First-principles data

Formula  Symmetry  Theory  Result
Cs2GeSe3  C2/m  r2SCAN+rVV10  mean atoms-in-molecules (AIM) basin volume for Cs 39.9 Å^3; mean atoms-in-molecules (AIM) basin volume for Ge 16.1 Å^3; mean atoms-in-molecules (AIM) basin volume for Se 41.7 Å^3
SrCaCuTe3  Cmcm  r2SCAN+rVV10  mean atoms-in-molecules (AIM) basin volume for Sr 20.4 Å^3; mean atoms-in-molecules (AIM) basin volume for Ca 14.1 Å^3; mean atoms-in-molecules (AIM) basin volume for Cu 16.3 Å^3; mean atoms-in-molecules (AIM) basin volume for Te 42.6 Å^3
F4FeSn  C2/c  r2SCAN+U  mean atoms-in-molecules (AIM) basin volume for Fe 9.9 Å^3; mean atoms-in-molecules (AIM) basin volume for Sn 20.5 Å^3; mean atoms-in-molecules (AIM) basin volume for F 13.8 Å^3
LaAg12  I4/mmm  r2SCAN meta-GGA  mean atoms-in-molecules (AIM) basin volume for La 23.4 Å^3; mean atoms-in-molecules (AIM) basin volume for Ag 18.9 Å^3
BeSiZr  P6_3/mmc  r2SCAN meta-GGA  mean atoms-in-molecules (AIM) basin volume for Zr 14.2 Å^3; mean atoms-in-molecules (AIM) basin volume for Be 3.7 Å^3; mean atoms-in-molecules (AIM) basin volume for Si 25.6 Å^3
NS3Sc4  Cmmm  r2SCAN meta-GGA  mean atoms-in-molecules (AIM) basin volume for Sc 10.3 Å^3; mean atoms-in-molecules (AIM) basin volume for N 16.4 Å^3; mean atoms-in-molecules (AIM) basin volume for S 23.8 Å^3
CrRuV4  Cmmm  r2SCAN meta-GGA  mean atoms-in-molecules (AIM) basin volume for V 11.3 Å^3; mean atoms-in-molecules (AIM) basin volume for Cr 12.9 Å^3; mean atoms-in-molecules (AIM) basin volume for Ru 19.0 Å^3
CuRhS2  R-3m  r2SCAN meta-GGA  mean atoms-in-molecules (AIM) basin volume for Cu 19.8 Å^3; mean atoms-in-molecules (AIM) basin volume for Rh 14.0 Å^3; mean atoms-in-molecules (AIM) basin volume for S 19.4 Å^3
GeRhRuZn  F-43m  r2SCAN meta-GGA  mean atoms-in-molecules (AIM) basin volume for Ru 15.6 Å^3; mean atoms-in-molecules (AIM) basin volume for Rh 15.5 Å^3; mean atoms-in-molecules (AIM) basin volume for Zn 9.9 Å^3; mean atoms-in-molecules (AIM) basin volume for Ge 12.2 Å^3
AsCoGePt  P3m1  r2SCAN meta-GGA  mean atoms-in-molecules (AIM) basin volume for Co 11.0 Å^3; mean atoms-in-molecules (AIM) basin volume for Pt 19.3 Å^3; mean atoms-in-molecules (AIM) basin volume for Ge 14.2 Å^3; mean atoms-in-molecules (AIM) basin volume for As 16.4 Å^3
AgO3V  P2_1/m  r2SCAN meta-GGA  mean atoms-in-molecules (AIM) basin volume for Ag 20.2 Å^3; mean atoms-in-molecules (AIM) basin volume for V 7.3 Å^3; mean atoms-in-molecules (AIM) basin volume for O 14.8 Å^3
Ni14PtSn  Amm2  r2SCAN meta-GGA  mean atoms-in-molecules (AIM) basin volume for Ni 11.0 Å^3; mean atoms-in-molecules (AIM) basin volume for Pt 16.8 Å^3; mean atoms-in-molecules (AIM) basin volume for Sn 13.6 Å^3
CuMg2O3  Immm  r2SCAN+U  mean atoms-in-molecules (AIM) basin volume for Cu 8.8 Å^3; mean atoms-in-molecules (AIM) basin volume for Mg 4.4 Å^3; mean atoms-in-molecules (AIM) basin volume for O 12.8 Å^3
CaBiO3  R3  r2SCAN meta-GGA  mean atoms-in-molecules (AIM) basin volume for Ca 12.2 Å^3; mean atoms-in-molecules (AIM) basin volume for Bi 15.9 Å^3; mean atoms-in-molecules (AIM) basin volume for O 15.4 Å^3
C15H10F6S2  P-1  r2SCAN+rVV10  mean atoms-in-molecules (AIM) basin volume for C 9.3 Å^3; mean atoms-in-molecules (AIM) basin volume for H 6.4 Å^3; mean atoms-in-molecules (AIM) basin volume for S 26.7 Å^3; mean atoms-in-molecules (AIM) basin volume for F 15.3 Å^3
CuZn2  Cmcm  r2SCAN meta-GGA  mean atoms-in-molecules (AIM) basin volume for Cu 13.0 Å^3; mean atoms-in-molecules (AIM) basin volume for Zn 12.9 Å^3
C14H17N3O2  P-1  r2SCAN+rVV10  mean atoms-in-molecules (AIM) basin volume for C 9.8 Å^3; mean atoms-in-molecules (AIM) basin volume for H 5.9 Å^3; mean atoms-in-molecules (AIM) basin volume for O 15.5 Å^3; mean atoms-in-molecules (AIM) basin volume for N 16.2 Å^3
CH3ClN4O4  P2_1/c  r2SCAN+rVV10  mean atoms-in-molecules (AIM) basin volume for C 7.3 Å^3; mean atoms-in-molecules (AIM) basin volume for H 2.9 Å^3; mean atoms-in-molecules (AIM) basin volume for N 12.1 Å^3; mean atoms-in-molecules (AIM) basin volume for Cl 5.3 Å^3; mean atoms-in-molecules (AIM) basin volume for O 15.6 Å^3
Al3La2Zn  P6_3/mmc  r2SCAN meta-GGA  mean atoms-in-molecules (AIM) basin volume for La 23.6 Å^3; mean atoms-in-molecules (AIM) basin volume for Zn 21.5 Å^3; mean atoms-in-molecules (AIM) basin volume for Al 21.2 Å^3
Ge3LaNi  Cmmm  r2SCAN meta-GGA  mean atoms-in-molecules (AIM) basin volume for La 21.4 Å^3; mean atoms-in-molecules (AIM) basin volume for Ni 14.4 Å^3; mean atoms-in-molecules (AIM) basin volume for Ge 20.4 Å^3
Ca2Ni3Sn  R-3m  r2SCAN meta-GGA  mean atoms-in-molecules (AIM) basin volume for Ca 13.3 Å^3; mean atoms-in-molecules (AIM) basin volume for Ni 18.4 Å^3; mean atoms-in-molecules (AIM) basin volume for Sn 23.6 Å^3
Cs2CuF5  P4/mmm  r2SCAN meta-GGA  mean atoms-in-molecules (AIM) basin volume for Cs 33.7 Å^3; mean atoms-in-molecules (AIM) basin volume for Cu 7.1 Å^3; mean atoms-in-molecules (AIM) basin volume for F 14.9 Å^3
MgPt2Zn2  C2/m  r2SCAN meta-GGA  mean atoms-in-molecules (AIM) basin volume for Mg 5.2 Å^3; mean atoms-in-molecules (AIM) basin volume for Pt 22.0 Å^3; mean atoms-in-molecules (AIM) basin volume for Zn 12.5 Å^3
CaLa3S4  Pm-3m  r2SCAN+rVV10  mean atoms-in-molecules (AIM) basin volume for Ca 14.1 Å^3; mean atoms-in-molecules (AIM) basin volume for La 22.3 Å^3; mean atoms-in-molecules (AIM) basin volume for S 29.3 Å^3